Simulation summary

Q: What does r2SCAN+U give for NiBa3O4 [R-3, #148]?
A: The average linear thermal expansion coefficient at room temperature is 16.7 ppm/°C, the fully quasi-harmonic thermal expansion coefficient at room temperature is 18.6 ppm/°C, the mean Gruneisen coefficient γ(300 K) is 1.87, the (∂P/∂T)_V at room temperature is 3.7 MPa/K, the zero-point lattice expansion ΔV/V is 0.63 % of volume and the V(300 K) is 18.86 Å3/atom.